First-principles data

Sr2Mg2Pt2Si3Ge (space group C2) by DFT-r2SCAN → mean atomic volume 19.7 A^3/atom
WNb (space group Fd-3m) by DFT-HSE06 → mean atomic volume 16.6 A^3/atom
Ba3TiSn2O9 (space group P-3m1) by r²SCAN-L → mean atomic volume 13.7 A^3/atom
Mg2Nb2Zr (space group I4/mmm) by PET-OMAD-S (machine-learned potential) → mean atomic volume 19.6 A^3/atom